Mo(110)-(2×1)-O (θ = 1/2, 3-fold hollow sites), N atom (bonded to 2 C and Hf, and to Mo of the surface; one of 2 alike) of intact adsorbed HfCp(NMe2)3, adsorbate coverage of 0.89 per nm² by PBEsol ΔSCF on r2SCAN+rVV10 geometries (remark: not checked against measurements; at best metastable, as a reacted form is lower) → N 1s XPS chemical shift vs. gas-phase Hf(C5H5)[N(CH3)2]3 (N bonded to 2 C and Hf) after adding the surface's pre-adsorption work function 0.28 eV
hydrogenated amorphous silicon carbonitride (a-SiCN:H, 39 at.% H, Si36N22C28H54 cell), one Xe atom, most favorable site in one cell, center to nearest glass atom 2.11 Å before insertion, shortest contact after insertion 2.76 Å for Xe–H, no thermal motion by r2SCAN+rVV10 (remark: the glass is a bond-switching model) → atoms-in-molecules (AIM) charge on xenon 0.03 e, displacement of the most displaced atom of the amorphous host 0.80 Å, energy cost of deforming the glass 0.22 eV
B + Te system (two neutral atoms in free space), spin treatment: unrestricted, state: lowest found by scalar-relativistic r2SCAN → ⟨S²⟩(R = 0.45 Å) 0.75, ⟨S²⟩(R = 0.5 Å) 0.75, ⟨S²⟩(R = 0.6 Å) 0.75, ⟨S²⟩(R = 0.7 Å) 0.75, ⟨S²⟩(R = 0.8 Å) 0.75, ⟨S²⟩(R = 0.9 Å) 0.75
hexagonal lanthanum oxide (space group P-3m1), Mn_La, energetically preferred configuration in each charge state by HSE (remark: the supercell may bias an open shell's anisotropy; not checked against measurements) → formation energy shift per percent of tensile biaxial (001) strain, q = +2, at E_F = E_V 166 meV/%, formation energy change per unit tensile strain under [100] uniaxial stress, q = +2, E_F at the valence band maximum 28 meV/%
bare, unpassivated amorphous InGaZnO4, surface Zn atom (bonded to 3 O, and to C of the adsorbate; 0.9 Å below the adsorbate-free surface's top heavy atom) beside intact adsorbed GaEt3, adsorbate coverage of 0.86 per nm² by r2SCAN ΔSCF on r2SCAN+rVV10 geometries (remark: its lab check passed, but had no case like this; one small patch, and a learned potential made the glass; partly dissociated, with a bond stretched by over 18%; at best metastable, as a reacted form is lower) → E_B(Zn 2p3/2) − E_B(substrate Zn 2p3/2) 0.49 eV, initial-state contribution to the substrate-referenced zinc 2p3/2 binding-energy shift 0.61 eV, final-state contribution to the Zn 2p3/2 core-level shift relative to the substrate peak -0.12 eV
Cu2O(100) surface bearing 5.6 bridging OH groups per nm², representing the native oxide of copper, reaction O-H* + Ru(dmpd)2 → O-Ru(dmpd)* + Hdmpd (Ru(dmpd)2 = bis(2,4-dimethylpentadienyl)ruthenium), 10 Pa gas pressure, 1.43 nm² cell by transition-state theory on HSE06-D3(BJ)//r2SCAN+rVV10 (remark: r2SCAN+rVV10 missed its lab check on sticking probabilities; the saddle may be that of another motion) → log10(net TOF / s⁻¹) at 150 °C, without competing reactions -3.2, log10(net TOF / s⁻¹) at 250 °C, without competing reactions -2.7, log10(net TOF / s⁻¹) at 350 °C, without competing reactions -2.4, log10(net TOF / s⁻¹) at 450 °C, without competing reactions -2.1
amorphous Si3N4 with 4.3 NH2 and 4.3 NH per nm², reaction [C7H5O2]* + Ru(tmm)(CO)3 → [C7H5O2]Ru(tmm)(CO)2* + CO (Ru(tmm)(CO)3 = tricarbonyl(trimethylenemethane)ruthenium) at a full inhibitor layer of benzoic acid (bound by PhCOOH + NH2* → C7H5O2* + NH3; 4.3 per nm²), less one molecule per cell,, 1.16 nm² cell by r2SCAN+rVV10 (remark: one patch of a glass that a learned potential made; the slab has a lower form) → q_Bader of the reacting O atom at the transition state -1.21 e, q_Bader of the reacting Ru atom at the transition state 0.89 e, q_Bader of the reacting C atom at the transition state 1.14 e
bare TiN(100), RuO4 adsorbed on a full inhibitor layer of HCOOH (bound by HCOOH → CHO2* + ½ H2; 5.6 per nm²), less one molecule per cell,, 1.78 nm² cell by transition-state theory on optB88-vdW//r2SCAN+rVV10 (remark: not checked against measurements; with estimated vibrations) → Arrhenius activation energy for molecular desorption (250 °C) 4.15 eV, base-10 logarithm of the rate constant for desorption of the intact molecule in s⁻¹ at 150 °C -31.6, base-10 logarithm of the rate constant for desorption of the intact molecule in s⁻¹ at 250 °C -22.2, base-10 logarithm of the rate constant for desorption of the intact molecule in s⁻¹ at 350 °C -15.8
Bi⁺ + I + 2e⁻ channel of gas-phase BiI electron ionization by PBE0-D3(BJ)//ωB97X-D3(BJ) (remark: not checked against measurements; an atom's spin-orbit lowering may be too small) → thermochemical threshold at 0 K 9.59 eV
the gas-phase dissociation AuS → Au + S by r2SCAN-D4//ωB97X-D3(BJ) (remark: not checked against measurements; includes a large, rough spin-orbit shift) → D_0 3.04 eV
diniobium nitride (Nb2N) (space group P-31m), V_N^{×}, most favorable of the nonequivalent N sites, with pure N as the reference for the removed atom by r²SCAN (remark: not checked against measurements) → formation enthalpy 3.68 eV
freestanding ZrO2 membrane with (101) faces and 6 cation layers, derived from the tetragonal P42/nmc polymorph, indexed on a 3.6 × 3.6 × 5.2 Å cell, bare, doped with 1 Si for Zr per 45 Å² cell, dopants in the second cation layer by one-shot HSE06 on r2SCAN+rVV10 orbitals and geometries (remark: not checked against measurements) → silicon doping energy ΔE for film + SiO2 (α-cristobalite) → doped film + ZrO2 (monoclinic) 0.862 eV per Si